Q: What does PBE0 give for the Mg$_{Zr}$-Nb$_{Zr}$ complex in baddeleyite (zirconia) (remark: the host may rearrange around Mg_Zr–Nb_Zr(+2); the host may rearrange around Mg_Zr–Nb_Zr(+1))?
A: The (2+/+) charge transition level above the VBM is 0.92 eV.

Task: estimate the r2SCAN+rVV10 with HSE06 band edges result for the point defect V$_{Li}$ in Br$_{4}$CuLi$_{2}$Na (#121) (remark: further charges may be stable).
Answer: number of unpaired spins in charge state 0 1 and number of unpaired spins in charge state -1 0.00